Compound  Space group  System  Functional  Remark  Result
Hf  P63/mmc  interstitial N, under 1 bar each of NH3 and H2, if no compound forms  PBEsol on rescaled r²SCAN geometries  the same calculation in r2SCAN missed its lab check on heats of solution; beyond the dilute limit, so only a formal value  log₁₀ solubility of N (N/host atomic ratio) at 100 °C 44.8; log₁₀ solubility of N (N/host atomic ratio) at 400 °C 25.4; log₁₀ solubility of N (N/host atomic ratio) at 800 °C 16.6
free-standing (100)-cut slab of CaF₂-type CeO2 (Fm-3m) containing 8 cation planes  -  clean slab  HSE06 on r²SCAN+rVV10 geometries  this method missed its lab check; the k-mesh can miss a band edge  average bulk-referenced IP of the two surfaces 8.30 eV
dissociative attachment of a free electron to PbBr2 (gas phase, products PbBr⁻ and Br)  -  -  CCSD(T)//ωB97X-D3(BJ)  not checked against measurements  thermochemical reaction threshold ΔE(0 K) 1.54 eV
amorphous In-Zn mixed oxide with a molar In-to-Zn ratio of 1:3  -  Zn atom (bonded to 4 O; 3.99 Å from the defect) (the higher in shift of 2 such) at an O vacancy holding one H (charge -1; as H on metal; the missing O was bonded to 1 In and 3 Zn; nearest metals Zn at 1.5 Å, Zn at 1.7 Å, Zn at 1.8 Å, Zn at 2.6 Å and Zn at 2.9 Å)  r2SCAN meta-GGA  not checked against measurements; a learned potential made the glass; metals trap two of the electrons, and in HSE06 such forms are almost never as stable as charge +1; without the cell's charged background, about 0.2 eV higher per unit of positive charge; with the core hole its sign may differ  ΔEB(Zn 1s, initial state) with respect to the pristine-film Zn average -0.11 eV; ΔEB(Zn 1s, initial state) with respect to the same site in the defect-free cell 0.01 eV